Computed values

Calculations on the I2 adsorption complex on clean Cu(111) (coverage 1.14 per nm², reacted: split into 2 × I (on Cu), 1 I-I bond opened) with r2SCAN+rVV10 (remark: this method missed its lab check) yield a reactive adsorption energy relative to the gas-phase molecule (negative = exothermic) of -4.09 eV. With rev-vdW-DF2, we obtain for SiH(NMe2)3 adsorbed on TiN(111), with a full layer of O in the places of the next N (coverage 1.08 per nm², reacted: its Si on 1 O, rearranged, and in the adsorbate 1 Si-H bond opened and 1 N-H bond formed) (remark: not checked against measurements; an idealized termination; other products may be lower) a reactive adsorption energy relative to the gas-phase molecule (negative = exothermic) of -1.91 eV.